formula & space group & functional & E$_f$ [eV/atom] \\
\hline
Pd$_5$SiP & P4/mmm & DFT (PBEsol) & -0.53 \\
Ag$_3$Bi & Pmmn & DFT (PBEsol) & 0.05 \\